| crystal | space group | case | method | remark | result | observed |
|---|---|---|---|---|---|---|
| arsenopyrite-type RuSbTe | - | - | r2SCAN meta-GGA | - | net moment 0.00 μB/atom | - |
| Rb6Zn2O5 | C2/m, no. 12 | - | r2SCAN+rVV10 with independent particles and HSE06's gap, where absorption reaches 1 per μm | by direct transitions alone, 0.14 eV above the indirect gap | photon energy at which absorption reaches 1 per μm 3.02 eV | - |
| KInCl2 | Fm-3m, no. 225 | - | r2SCAN+rVV10 | - | volume 26.7 Å³/atom | - |
| Heusler Co2TiAl | Fm-3m | - | r2SCAN meta-GGA | - | spin polarisation of the current, negative for the minority spin 0.0 %; lowest plasma frequency of any direction 3.93 eV; highest plasma frequency of any direction 3.93 eV; resistivity times mean free path 17.6 10⁻¹⁶ Ω m²; resistivity times mean free path, along the best axis 17.6 10⁻¹⁶ Ω m²; resistivity times mean free path, along the worst axis 17.6 10⁻¹⁶ Ω m² | - |
| Ba2Ni9B6 | R-3c, no. 167 | - | r2SCAN meta-GGA | - | width of the hyperbolic range of photon energy 0.00 eV; chroma C* 4; lightness L* 75; redness a* 1; yellowness b* 4; least plasma energy over polarisations 2.10 eV | - |
| SrPdGe2 | Cmcm, no. 63 | - | r2SCAN meta-GGA | - | phonon-limited resistivity at 300 K along the best direction 21.56 μΩ cm; ratio of the highest to the lowest resistivity by direction 3.37; phonon-limited resistivity at 77 K by Ziman's formula in r2SCAN 6.49 μΩ cm; rise of the phonon-limited resistivity with temperature at 300 K in r2SCAN 0.347 % per K; Drude lifetime of the electrons at 300 K in r2SCAN 6.2 fs; plasma energy in r2SCAN 4.91 eV | - |
| GeS | P63mc | - | r2SCAN meta-GGA | - | density 2.98 g/cm³; energy above competing phases 107 meV/atom; cohesive energy 3.61 eV/atom | GeS (Pnma): cohesive energy 3.71 eV per atom (heats of formation); GeS (amorphous): density 3.31 g/cm³ (freshly precipitated powder) |
| Pb2Fe(CN)6 | P-3 | - | derived from perturbation theory for the dielectric response (r2SCAN) | - | birefringence within the layers 0.000 | - |
| Mg2AlC | R-3m, no. 166 | no spin | r2SCAN+rVV10 | - | volume 16.1 Å³/atom | - |
| CsScS3 | P2_1/c, no. 14 | - | r2SCAN meta-GGA | - | volume 30.9 Å³/atom | - |
| CsAsO2 | Ima2, no. 46 | - | r2SCAN+rVV10 | - | net moment 0.00 μB/atom | - |
| LuTiNbO6 | P1 | - | HSE06 hybrid DFT | - | calculated least direct gap 4.54 eV; density 6.14 g/cm³ | - |